According to DFT (r2SCAN), hafnium zirconate in C2/m has a mean distance from the Zr site to its 6 nearest neighbours of 2.096 Å.

At the r²SCAN+rVV10 level, HfSe4Zr in C2/m shows a mean distance from the Zr site to its 6 nearest neighbours of 2.690 Å.

According to r²SCAN+D3(BJ), PtSe6SnZr in Cm has a mean distance from the Zr site to its 6 nearest neighbours of 2.696 Å.

According to r²SCAN+rVV10, PtS3SeZr in Cm has a mean distance from the Zr site to its 6 nearest neighbours of 2.598 Å.

According to r²SCAN+D3(BJ), Ge3S2Se6Zr in Pm has a mean distance from the Zr site to its 6 nearest neighbours of 2.654 Å.

At the DFT-PBEsol level, ZrSnSe2Te2 in C2/m shows a mean distance from the Zr site to its 6 nearest neighbours of 2.768 Å.

According to r²SCAN+rVV10, SSe4TeZr3 in Cm has a mean distance from the Zr site to its 6 nearest neighbours of 2.707 Å.

According to DFT (r2SCAN), Br2Cl4Cs2Zr in C2/m has a mean distance from the Zr site to its 6 nearest neighbours of 2.532 Å.

At the DFT (r2SCAN) level, ZrO2 in C2/m shows a mean distance from the Zr site to its 6 nearest neighbours of 2.106 Å.